pristine (-111) facet of m-HfO2, recoil ejection of Hf from the surface, Hf recoil of 37.87 eV, one trajectory, polar 50° from the outward normal, azimuth random among open directions, Hf 0.91 Å below the topmost atom with 6 bonds to surface O atoms, 1.31 nm² cell, 0 K by r2SCAN molecular dynamics → angle between the HfO2 velocity and the surface normal at the moment of escape 55 degrees, in-plane translational energy of HfO2 on leaving the surface 6.37 eV, internal kinetic energy E_kin,int of HfO2 on clearing the surface 1.03 eV, slab kinetic energy at the moment of HfO2 escape 4.29 eV, max. displacement in the slab as the HfO2 group gets clear 2.36 Å